Simulation summary

With PET-OMat-S (machine-learned potential), we obtain for Ag2HgSnS2Se2 [C2] a formation energy of -0.24 eV per atom.
With HSE06, we obtain for Ba3PSb2 [P-62m] (remark: doubtful: it includes the strain energy of another functional's geometry) a formation energy of -1.16 eV per atom.